Computed values

Ag-for-B substitution in a suspended h-BN monolayer / rev-vdW-DF2 (remark: depends on the cell's size; not checked against measurements) / formation energy when neutral (from fcc Ag and α-B) 9.07 eV
zinc-blende AlP [F-43m], interstitial Co / r2SCAN with HSE06 band edges (remark: a lower state may be missing; a charge may not be stable) / upper limit of the stable charge-state range 2 e